Computed values

Task: estimate the r²SCAN+rVV10 result for Cs$_{2}$Zn$_{2}$S$_{3}$ (C2/m, No. 12).
Answer: effective mass m$_{n}$* for electrons 10° away from the a axis 0.25 mₑ, electron effective mass along b 0.27 mₑ and electron mass 10° off the ab-plane normal 0.50 mₑ

Task: estimate the r²SCAN+rVV10 result for CsAcVS$_{4}$ (P2$_{1}$/m, No. 11).
Answer: m* of holes at 5° from the a-axis 2.2 mₑ, b-axis hole mass m$_{h}$,b 22 mₑ and m$_{h}$* (5° from c*) 23 mₑ